Crystal; Symmetry; System; Functional; Result; experimental value
Rb3Ni3In5; P-6m2; -; r²SCAN+rVV10; "calculated density 4.26 g/cm^3; formation energy with respect to competing phases 27 meV/atom; cohesive energy of the solid 2.94 eV per atom; DOS at E_F 0.38 per eV per atom"; -
In2Hf8N9; No. 166; -; DFT (r2SCAN); "calculated density 11.79 g/cm^3; formation energy with respect to competing phases 60 meV/atom; cohesive energy of the solid 6.85 eV per atom; DOS at E_F 0.25 per eV per atom"; -
antifluorite Li2O; -; -; r²SCAN+rVV10; "calculated density 2.08 g/cm^3; formation energy with respect to competing phases -737 meV/atom; cohesive energy of the solid 4.03 eV per atom"; density = 2 g/cm³ (293 K), cohesive energy = 4.16 eV per atom
Au3Ti8N6; No. 166; non-spin-polarized; DFT (r2SCAN); "calculated density 8.78 g/cm^3; cohesive energy of the solid 5.99 eV per atom; DOS at E_F 0.46 per eV per atom"; -
BeGaAsTe; No. 160; -; r²SCAN+rVV10; "calculated density 5.19 g/cm^3; formation energy with respect to competing phases 14 meV/atom; cohesive energy of the solid 3.56 eV per atom"; -
Cu3PS4; No. 215; -; DFT (r2SCAN); "calculated density 4.23 g/cm^3; formation energy with respect to competing phases 40 meV/atom; cohesive energy of the solid 3.69 eV per atom"; -
Y2PtTe2; No. 224; -; r²SCAN+rVV10; "calculated density 7.53 g/cm^3; cohesive energy of the solid 5.20 eV per atom; DOS at E_F 0.436 per eV per atom"; -
BaCd18Zn17Se36; No. 82; -; HSEsol; "calculated density 5.53 g/cm^3; formation energy with respect to competing phases 35 meV/atom"; -
BaAg2HfS4; I222; -; DFT (r2SCAN); "calculated density 5.42 g/cm^3; cohesive energy of the solid 4.57 eV per atom"; -
Na2Mg5HfTa4Ru4; P4mm; -; DFT-PBEsol; "calculated density 7.87 g/cm^3; formation energy with respect to competing phases 24 meV/atom; DOS at E_F 0.43 per eV per atom"; -
Ba4Sb2S; No. 122; -; r²SCAN+rVV10; "calculated density 5.14 g/cm^3; formation energy with respect to competing phases 29 meV/atom; cohesive energy of the solid 4.10 eV per atom"; -
LaAuO; P4/nmm; -; DFT (r2SCAN); "calculated density 9.42 g/cm^3; cohesive energy of the solid 5.80 eV per atom"; -
YScO2(O2); No. 11; -; DFT (r2SCAN); "calculated density 4.66 g/cm^3; formation energy with respect to competing phases 74 meV/atom; cohesive energy of the solid 6.39 eV per atom"; -
Ca7Ge2S6; No. 166; -; r²SCAN+rVV10; "calculated density 2.97 g/cm^3; formation energy with respect to competing phases 29 meV/atom; cohesive energy of the solid 4.88 eV per atom"; -
Ga5Cr(BO3)6; P-1; -; DFT (r2SCAN); "calculated density 4.86 g/cm^3; formation energy with respect to competing phases 0 meV/atom; cohesive energy of the solid 5.91 eV per atom"; -
Cs2Ge2SiO7; No. 2; -; r²SCAN+rVV10; "calculated density 4.44 g/cm^3; formation energy with respect to competing phases 27 meV/atom; cohesive energy of the solid 5.11 eV per atom"; -
Ba4Mn4(P2NO6)(P2O7)3; No. 1; -; r²SCAN+U; calculated density 4.16 g/cm^3; -
Lu2Cu3AlS6; No. 157; -; DFT (r2SCAN); "calculated density 5.48 g/cm^3; formation energy with respect to competing phases 73 meV/atom; cohesive energy of the solid 4.75 eV per atom"; -
Nb2Mn2FeSi; C2/m; -; DFT (r2SCAN); "calculated density 7.74 g/cm^3; formation energy with respect to competing phases 5 meV/atom; cohesive energy of the solid 5.12 eV per atom; DOS at E_F 0.60 per eV per atom"; -
ErWO4Cl; No. 12; -; DFT (r2SCAN); "calculated density 6.31 g/cm^3; formation energy with respect to competing phases -18 meV/atom"; -
CdAlAsTe; No. 31; -; DFT (r2SCAN); "calculated density 5.04 g/cm^3; formation energy with respect to competing phases 66 meV/atom; cohesive energy of the solid 2.98 eV per atom"; -
CaTh(PO4)2; No. 7; -; DFT (r2SCAN); "calculated density 5.29 g/cm^3; formation energy with respect to competing phases 13 meV/atom; cohesive energy of the solid 6.33 eV per atom"; CaTh(PO4)2 (brabantite, monazite type, P21/c): density = 5.28 g/cm³ (X-ray density, natural mineral heated to 900 C, X-ray diffraction)
CsCl-type FeRh; -; -; DFT (r2SCAN); "calculated density 9.84 g/cm^3; formation energy with respect to competing phases -33 meV/atom; cohesive energy of the solid 5.29 eV per atom; DOS at E_F 0.86 per eV per atom"; -
CdInAlO4; No. 91; -; DFT (r2SCAN); "calculated density 6.28 g/cm^3; formation energy with respect to competing phases 19 meV/atom; cohesive energy of the solid 4.81 eV per atom"; -